DFT results

- amorphous HfO2 with 6.7 OH per nm², then modified (OH replaced by Cl: 0.8 per nm²), recoil ejection of Cl from the surface, kick along the outward normal to the Cl atom, which has 1 Cl-Hf bond to the surface and is outermost, 1.19 nm² cell at 0 K, one trajectory after a recoil of 6.414 eV: r2SCAN molecular dynamics (remark: the fragment may still share charge with the slab where its flight was stopped; a learned potential made the glass) surface-normal KE of Cl (t = 8.8 fs) 5.86 eV, surface-normal KE of Cl (t = 17.8 fs) 5.00 eV, surface-normal KE of Cl (t = 28.3 fs) 4.18 eV, surface-normal KE of Cl (t = 38.8 fs) 3.57 eV, surface-normal KE of Cl (t = 50.8 fs) 3.06 eV